First-principles data

r2SCAN meta-GGA gives La$_{2}$Pd$_{5}$Al$_{3}$ (space group Ibam) an electrons per atom (filled shells, Al 3p) of 2.0 and a band centre from the Fermi level (filled shells, Al 3p) of -2.82 eV.